First-principles data

With PET-OMat-S (machine-learned potential), we obtain for FeCoPtNi (Pmmm, #47) a lowest optical phonon at the zone centre (negative if imaginary) of 129.8 cm⁻¹. Calculations on GdN (Fm-3m, #225) (ε_biax = -0.5% in the (110) plane) with DFT (PBE) yield a lowest optical phonon at the zone centre (negative if imaginary) of 122.7 cm⁻¹. Calculations on InTe (R3m, #160) with r2SCAN+D3(BJ) yield a lowest optical phonon at the zone centre (negative if imaginary) of 34.53 cm⁻¹. Calculations on Hf3ZrS6Se2 (Pm, #6) with PET-MAD-S 1.6+D3(BJ) (machine-learned potential) yield a lowest optical phonon at the zone centre (negative if imaginary) of 22.02 cm⁻¹. Calculations on Bi-I ((0001) biaxial strain, ε∥ = -1.5%, ε⊥ = 0) with vdW-DF yield a lowest optical phonon at the zone centre (negative if imaginary) of 93.09 cm⁻¹. With MEAM (force field), we obtain for rock-salt TiN (Fm-3m) (+3% uniaxial strain along [001]) a lowest optical phonon at the zone centre (negative if imaginary) of 374.6 cm⁻¹. With PET-OMat-S (machine-learned potential), we obtain for Ag3Zn3Ga2 (Pmm2, #25) a lowest optical phonon at the zone centre (negative if imaginary) of 42.25 cm⁻¹. With GFN1-xTB (tight binding), we obtain for CaF2-type CoSi2 (ε_biax = +1% in the (001) plane) a lowest optical phonon at the zone centre (negative if imaginary) of 291.1 cm⁻¹. Calculations on SiGe (Pmma, #51) (ε_biax = +2.4% in the (100) plane) with WC yield a lowest optical phonon at the zone centre (negative if imaginary) of 105.5 cm⁻¹. With MACE-MPA-0 (machine-learned potential), we obtain for Mo3Co3Ge2Si (P-6, #174) a lowest optical phonon at the zone centre (negative if imaginary) of 73.06 cm⁻¹. Calculations on Mg2AsCl (P3m1, #156) (ε_biax = +2.4% in the (0001) plane) with MACE-MPA-0+D3(BJ) (machine-learned potential) yield a lowest optical phonon at the zone centre (negative if imaginary) of 80.03 cm⁻¹. Calculations on ilmenite-type LiTaO3 with r2SCAN meta-GGA yield a lowest optical phonon at the zone centre (negative if imaginary) of 120.0 cm⁻¹. Calculations on Ga4TeSeS2 (P3m1, #156) with PET-OMat-S+D3(BJ) (machine-learned potential) yield a lowest optical phonon at the zone centre (negative if imaginary) of 12.46 cm⁻¹. Calculations on WO3 (P-421m, #113) (ε_[110] = +1.5%, uniaxial) with DFT (PBEsol) yield a lowest optical phonon at the zone centre (negative if imaginary) of 38.06 cm⁻¹. With DFT (PBE), we obtain for Cu2CdTiS4 (I-42m, #121) (ε_biax = -2.25% in the (110) plane) a lowest optical phonon at the zone centre (negative if imaginary) of 54.67 cm⁻¹. Calculations on cubic Li3Bi with DFT-LDA yield a lowest optical phonon at the zone centre (negative if imaginary) of 170.0 cm⁻¹. With optB88-vdW, we obtain for CdI2-type MgI2 (ε_biax = +0.8% in the (0001) plane) a lowest optical phonon at the zone centre (negative if imaginary) of 67.02 cm⁻¹. Calculations on InGaPSb (Pmm2) (-0.8% biaxial strain in the (010) plane) with DFT (PBEsol) yield a lowest optical phonon at the zone centre (negative if imaginary) of 44.77 cm⁻¹. With PBE+D3(BJ), we obtain for 1T-SnSe2 (ε_[1-100] = -0.75%, uniaxial) a lowest optical phonon at the zone centre (negative if imaginary) of 122.8 cm⁻¹. Calculations on NbMnCoGa (F-43m, #216) with DFT (PBEsol) yield a lowest optical phonon at the zone centre (negative if imaginary) of 207.0 cm⁻¹. With DFT (PBE), we obtain for an ultrathin sheet of Cd2AsBr (remark: doubtful: the k-mesh, or the interpolation on it, may be too coarse) a lowest optical phonon at the zone centre (negative if imaginary) of 32.52 cm⁻¹. Calculations on In2S (Pn-3m, #224) with WC yield a lowest optical phonon at the zone centre (negative if imaginary) of -181.9 cm⁻¹. Calculations on KSrNbPO6 (F-43m, #216) with MACE-MPA-0 (machine-learned potential) yield a lowest optical phonon at the zone centre (negative if imaginary) of 144.4 cm⁻¹. With PET-MAD-S 1.6 (machine-learned potential), we obtain for an ultrathin sheet of PbTe a lowest optical phonon at the zone centre (negative if imaginary) of 24.51 cm⁻¹.